We ran LAK on MgIn7 (space group Fm-3m) and found that its theoretical E_gap is 0.0 eV.
We ran DFT-PBEsol on SnAsTe3 (space group P2_1/m) and found that its volume per atom is 30 Å³ per atom.
We ran PBEsol+DMFT on Co4AuGa5 (space group P4/mmm) and found that its largest persistent d-electron local moment in the paramagnet is 0.288 μB, its largest instantaneous d-electron local moment is 1.377 μB and its quasi-particle mass in units of the bare band mass is 1.492.
When LaAgSbF (space group P4/nmm) (-2% [001] uniaxial strain) is calculated with DFT-HSE06, the theoretical direct band gap is 0.280 eV.
We ran DFT (LDA) on Zr2Fe2GeSb (space group I-42d) (nonmagnetic calculation) and found that its density of states within about 0.4 eV of the Fermi energy is 1.574 states/eV per atom.
We ran DFT-PBEsol on UIr3B2 (space group P6/mmm) (remark: without LO-TO splitting) and found that its highest optical phonon frequency at Γ is 669 cm⁻¹.
We ran DFT-HSE06 on MgCdCoAs2O8 (space group P1) ((001) in-plane biaxial strain of +1.6%) and found that its net magnetization is 0.2 Bohr magnetons per atom.
We ran AM05 on K2CuC2O6 (space group Fdd2) and found that its largest local spin magnetic moment μ_spin is 0.525 μB.
We ran DFT (LDA) on Ti4CdC2As (space group P-6m2) and found that its theoretical E_gap is 0.0 eV.
We ran DFT-r2SCAN on Ti4NbN4 (space group I4/m) and found that its density of states within about 0.2 eV of the Fermi energy is 0.444 states/eV per atom, its Hill-averaged shear modulus GH is 155.0 GPa, its Young's modulus (Voigt–Reuss–Hill average) is 388.7 GPa, its elastic stiffness c11 is 510.2 GPa, its elastic stiffness c12 is 154.4 GPa and its elastic stiffness c13 is 145.5 GPa.
We ran EAM (force field) on Co3PtNi2 (space group P3m1) and found that its bulk modulus B0 is 176 GPa.
When CaZnAsI (space group R-3m) (+1.8% shear strain between [1-100] and [0001]) is calculated with r2SCAN+D4, the hole conductivity effective mass (directional harmonic mean) is 0.317 mₑ.
We ran WC on CsK2MnS4 (space group I-42m) and found that its theoretical E_gap is 0.9 eV.
When VZnCd2Sn3 (space group C2/m) is calculated with SevenNet-l3i5 (machine-learned potential) (remark: not the ground state; doubtful: it relaxed to a cell whose proportions differ from the given one's by over 8%), the E_form is 0.2 eV atom⁻¹.
We ran DFT-r2SCAN on CdPd5Zn2 (space group I4/mmm) and found that its a-axis lattice constant is 6.293 angstrom, its length of lattice vector c is 6.107 angstrom, its density is 10.65 g/cc and its nearest-neighbor distance averaged over all atoms is 2.698 angstrom.
When Rb2LaBiS4 (space group P2/m) is calculated with optB86b-vdW (remark: doubtful), the effective mass of electrons is 0.42 mₑ.
We ran DFT-r2SCAN on ScPd2 (space group Fd-3m) (remark: doubtful: two programs disagree under PBEsol) and found that its volume per atom is 17 Å³ per atom.
When V2CAs2 (space group R-3m) (-0.75% biaxial strain in the (0001) plane) is calculated with PBEsol+DMFT, the largest persistent d-electron local moment in the paramagnet is 0.137 μB, the largest instantaneous d-electron local moment is 1.779 μB and the quasi-particle mass in units of the bare band mass is 1.150.
When Cu2SiTe4 (space group I-42m) is calculated with SOGGA, the density of states within about 0.2 eV of the Fermi energy is 0.562 states/eV per atom.
When HfPdSb (space group P-62m) is calculated with DFT-r2SCAN, the density of states within about 0.2 eV of the Fermi energy is 0.737 states/eV per atom.
We ran r2SCAN+rVV10 on Ge4SeTe3 (space group Pmc2_1) ((001) in-plane biaxial strain of +3%, no out-of-plane cell relaxation) and found that its nearest-neighbor distance averaged over all atoms is 2.695 angstrom, its shortest bond length from Se to its first coordination sphere is 2.555 angstrom and its longest Se–X distance (X = first-shell neighbor) is 2.677 angstrom.
When Zr3PbC (space group Cmcm) (+1.6% biaxial strain in the (010) plane) is calculated with MGGAC, the density of states within about 0.2 eV of the Fermi energy is 0.503 states/eV per atom.
When MgCdAgInS4 (space group Cm) is calculated with LDA (VWN), the theoretical E_gap is 0.3 eV.
When TiMo2CrN4 (space group P3m1) is calculated with MACE-MPA-0 (machine-learned potential), the Hill-averaged shear modulus GH is 159.1 GPa, the Young's modulus (Voigt–Reuss–Hill average) is 414.5 GPa, the elastic stiffness c11 is 538.9 GPa, the elastic stiffness c12 is 225.1 GPa, the elastic stiffness c13 is 247.7 GPa and the elastic stiffness c33 is 652.2 GPa.